Calculated properties

- F on O's site in amorphous In-Ga-Zn oxide (In:Ga:Zn = 4:2:3), at an O site originally bonded to Zn at 1.94 Å, In at 2.12 Å, In at 2.24 Å, In at 2.28 Å, Fermi level at the conduction band minimum, against ½F2 and ½O2: r2SCAN (remark: a learned potential made the glass; not checked against measurements; one site in one model; in a larger cell the conduction band may take its electrons) ΔEf (charge -1) 0.04 eV
- near-interfacial H_i defect in an a-Al₂O₃/a-InGaZnO₄ stack, 1.7 Å inside a-InGaZnO₄ from interface 2, coordinated by 1 O (q = +1) or 1 In (q = -1), EF = EV of a-InGaZnO₄, H₂ molecule reference: HSE06 (remark: one site in one model; not checked against measurements) ΔEf, charge state +1 -3.00 eV, ΔEf, charge state -1 3.68 eV
- substitutional fluorine impurity (F_O) in an amorphous oxide of In and Zn in the atomic ratio 1:1, threefold O site in the pristine host with Zn at 1.95 Å and In at 2.05 and 2.11 Å, EF = EC, ½F₂ and ½O₂ as references: HSE06 (remark: a learned potential made the glass; not checked against measurements; one site in one model) ΔEf (charge +1) -1.35 eV
- TaF adsorbed on Si-terminated TaSi2(10-12): optB88-vdW//rev-vdW-DF2 (remark: the same calculation in rev-vdW-DF2 missed its lab check) formation energy w.r.t. Ta(s) + HF(g) + H₂(g) -1.65 eV
- ZnF adsorbed on Ru(0001): RPBE//rev-vdW-DF2 (remark: the same calculation in rev-vdW-DF2 missed its lab check) formation energy w.r.t. Zn(s) + HF(g) + H₂(g) -0.97 eV
- an O vacancy near the interface of amorphous HfO2 on amorphous Al2O3, 4.2 Å into the amorphous Al2O3 from interface 2, at a site bonded to 3 Al, Fermi level at the VBM of amorphous HfO2, against O2 molecules: HSE06 (remark: one site in one model; not checked against measurements) ΔEf, charge state +1 3.18 eV, ΔEf, charge state 0 6.23 eV
- O vacancy close to the Si(111)/SiO₂ interface, depth 5.1 Å in a-SiO₂ from interface 2, site with 2 Si bonds, Fermi level at the Si valence-band maximum, referenced to O₂ molecules: HSE06 (remark: one site in one model; not checked against measurements) ΔEf, charge state 0 5.33 eV
- Rh(cyclo[CH2CH2CHCHCH2CHCHCH])(EtCp) adsorbed on Rh(111): RPBE//rev-vdW-DF2 (remark: the same calculation in rev-vdW-DF2 missed its lab check) formation energy w.r.t. Rh(s) + CH₄(g) + H₂(g) 17.85 eV
- SiCl2N(CH3)2 adsorbed on Si-terminated ZrSi2(021) (axes c < a < b): RPBE//rev-vdW-DF2 (remark: the same calculation in rev-vdW-DF2 missed its lab check) ΔE_form against gas-phase CH₄, NH₃, SiH₄, HCl and H₂ 0.37 eV
- interstitial F in amorphous In-Ga-Zn oxide (In:Ga:Zn = 10:1:1), at a site where it rests at charge -1 as a fluoride ion, with F bonded to In at 2.24 Å, Zn at 2.40 Å, In at 2.51 Å, In at 2.64 Å, Fermi level at the conduction band minimum, against ½F2: HSE06 (relaxed in HSE06) (remark: a learned potential made the glass; not checked against measurements; one site in one model) ΔEf (charge -1) -3.17 eV
- Al(CH₃CH(CH₂)CH₃)(CH₂CHCH₂) adsorbed on Al/Co-terminated CoAl(110): rev-vdW-DF2 (remark: this method missed its lab check) formation energy w.r.t. Al(s) + CH₄(g) + H₂(g) 3.05 eV
- Mo(NH)Br₂* on the Mo/N-terminated β-Mo₂N(001) surface: r²SCAN+rVV10//rev-vdW-DF2 (remark: the same calculation in rev-vdW-DF2 missed its lab check; some starts fell apart, so it may be short-lived) ΔEf [Mo(s), HBr(g), NH₃(g), H₂(g) reference] -3.89 eV
- N₂ molecule at an interstitial site in amorphous InGaZnO with an In:Ga:Zn ratio of 1:2:1, mean for sites next to voids, Fermi energy at the conduction band edge, with respect to gaseous N₂: r2SCAN (remark: a learned potential made the glass; not checked against measurements; without dispersion) ΔEf (charge 0) 0.74 eV
- interstitial H in amorphous Ga-Zn oxide (Ga:Zn = 1:5), mean over sites, Fermi level at the conduction band minimum, against ½H2: HSE06 (relaxed in HSE06) (remark: a learned potential made the glass; not checked against measurements) ΔEf (charge +1) -0.46 eV, ΔEf for q = -1, considering only hydridic H for q = -1 0.54 eV
- CH₂NH₂ adsorbed on the N termination of epsilon-TaN(101̄1): optB88-vdW//rev-vdW-DF2 (remark: the same calculation in rev-vdW-DF2 missed its lab check) formation energy relative to CH₄(g), NH₃(g) and H₂(g) -0.63 eV
- CHOH on Si-terminated Mo₃Si(110): rev-vdW-DF2 (remark: this method missed its lab check) formation energy relative to CH₄(g), H₂O(g) and H₂(g) 1.47 eV
- NH2 adsorbed on Mo(110) precovered with 2.7 CH2CHCH2 per nm², 1.12 nm² cell: r²SCAN+rVV10//rev-vdW-DF2 (remark: the same calculation in rev-vdW-DF2 missed its lab check on clean surfaces) formation energy referenced to gas-phase NH₃ and H₂ -1.16 eV, adsorption energy relative to that on the clean surface (positive = destabilized) 0.14 eV
- interstitial Cl in amorphous InGaZnO4 of low density (4.75 g/cm³), at a site where it rests at charge -1 as a chloride ion, with Cl bonded to In at 2.56 Å, In at 2.74 Å, Fermi level at the conduction band minimum, against ½Cl2: HSE06 (relaxed in HSE06) (remark: a learned potential made the glass; not checked against measurements; one site in one model) ΔEf (charge -1) -1.91 eV
- N on O's site in amorphous In-Ga oxide (In:Ga = 2:1), at an O site originally bonded to Ga at 1.90 Å, In at 2.14 Å, In at 2.20 Å, In at 2.43 Å, Fermi level at the conduction band minimum, against ½N2 and ½O2: r2SCAN (remark: a learned potential made the glass; not checked against measurements, and a related check on crystals missed; one site in one model) ΔEf (charge +1) 5.29 eV, ΔEf (charge -1) 4.48 eV
- O₂ molecule at an interstitial site in amorphous InGaZnO with an In:Ga:Zn ratio of 5:1:6, at a site beside a void where it rests at charge 0 as a triplet O2 molecule, with O bonded to Zn at 2.33 Å, and O bonded to In at 2.56 Å, Fermi level at the conduction band minimum, against O2 gas: DD-PBE0 (remark: a learned potential made the glass; not checked against measurements, and a related check on crystals missed; without dispersion; one site in one model; includes a lasting rearrangement of the glass) ΔEf (charge -1) 0.45 eV
- single nitrogen vacancy near the interface of fully strained Al₀.₂₅Ga₀.₇₅N on (0001)-oriented GaN, 1.0 Å into the Al0.25Ga0.75N from interface 1, the Ga face, (0001), of GaN against Al0.25Ga0.75N, at a site bonded to 4 Ga, Fermi level at the VBM of GaN, against N2 molecules: HSE06 (remark: one site in one model; not checked against measurements) ΔEf, charge state +3 0.08 eV, ΔEf, charge state +2 0.60 eV, ΔEf, charge state +1 1.02 eV, ΔEf, charge state 0 4.16 eV, ΔEf, charge state -1 7.36 eV
- H-occupied O vacancy in amorphous In-Ga oxide with In:Ga = 1:5, site mean, EF set to the CBM, μ values = ½E(O₂) and ½E(H₂): HSE06 (relaxed in HSE06) (remark: a learned potential made the glass; not checked against measurements) ΔEf (charge +1) 3.84 eV
- vacant O site near the boundary between Al₂O₃ and Al₀.₂₅Ga₀.₇₅N(0001), depth 3.6 Å in a-Al₂O₃ from interface 1 with the Ga face (0001) of Al₀.₂₅Ga₀.₇₅N, site with 3 Al neighbours, EF = EV(Al₀.₂₅Ga₀.₇₅N), referenced to isolated O₂ molecules: r2SCAN (remark: one site in one model; includes a wider rearrangement of the stack; not converged with the cell's size; a lower structure may be missing; not checked against measurements) ΔEf, charge state +2 1.57 eV
- one N atom replacing one O atom in amorphous In-Ga-Zn oxide (In:Ga:Zn atomic ratio 2:1:3), at an O site originally bonded to In at 2.05 Å, Zn at 2.16 Å, In at 2.28 Å, In at 2.29 Å, Fermi level at the conduction band minimum, against ½N2 and ½O2: HSE06 (remark: a learned potential made the glass; not checked against measurements, and a related check on crystals missed; a single hole may be bound too weakly; one site in one model) ΔEf (charge 0) 4.81 eV
- H_i near the o-Hf₀.₅Zr₀.₅O₂(100)/a-SiO₂ interface, 0.9 Å into the amorphous SiO2 from interface 1, bonded to 1 O at charge +1, bonded to 1 Si at charge -1, Fermi level at the VBM of orthorhombic Hf0.5Zr0.5O2, against H2 molecules: HISS (remark: one site in one model; the H stays a proton, with its electrons on the stack's own atoms; not checked against measurements) ΔEf, charge state 0 1.78 eV
- vacant O site near the boundary between non-crystalline HfO₂ and non-crystalline In₃GaZn₂O₈, with the Fermi level at the a-In₃GaZn₂O₈ VBM and O₂ molecules as reference state, 4.4 Å into a-HfO₂ from interface 1, 3 hafnium neighbors: HSE06 (remark: one site in one model; not checked against measurements) ΔEf, charge state +1 3.39 eV, ΔEf, charge state 0 6.48 eV
- CH₂ on the (111) surface of iridium precovered with 5.8 iodine atoms per nm², cell cross-section 1.03 nm^2: r²SCAN+rVV10//rev-vdW-DF2 (remark: the same calculation in rev-vdW-DF2 missed its lab check on clean surfaces; an adsorbed state may be short-lived) formation energy referenced to gas-phase CH₄ and H₂ 1.13 eV, adsorption energy relative to that on the clean surface (positive = destabilized) 0.49 eV
- O₂ molecule at an interstitial site in amorphous InGaZnO with an In:Ga:Zn ratio of 1:3:2, vs. gas-phase O₂, Fermi level set to the CB edge, site by a void, relaxed structure for q = 0: triplet O₂, zero metal coordination on each O: HSE06 (remark: a learned potential made the glass; not checked against measurements, and a related check on crystals missed; without dispersion; one site in one model) ΔEf (charge 0) 1.14 eV, ΔEf (charge -1) 0.50 eV, ΔEf (charge -2) 0.15 eV
- AlCl4 adsorbed on Al/Ni-terminated NiAl(110): rev-vdW-DF2 (remark: this method missed its lab check) formation energy w.r.t. Al(s) + HCl(g) + H₂(g) -5.33 eV
- WCp adsorbed on W(110): rev-vdW-DF2 (remark: this method missed its lab check) formation energy w.r.t. W(s) + CH₄(g) + H₂(g) 4.87 eV
- one Cl atom replacing one O atom in amorphous In-Ga-Zn oxide (In:Ga:Zn atomic ratio 2:1:1), O site, pre-defect bonds 1.99/2.02 Å to Zn and 2.15/2.17 Å to In, EF = EC, vs. ½Cl₂ and ½O₂: HSE06 (relaxed in HSE06) (remark: a learned potential made the glass; not checked against measurements; one site in one model) ΔEf (charge +1) 1.89 eV
- C₂H₅ adsorbed on the Al/Rh-terminated RhAl(110) surface: RPBE//rev-vdW-DF2 (remark: the same calculation in rev-vdW-DF2 missed its lab check) formation energy referenced to gas-phase CH₄ and H₂ 1.94 eV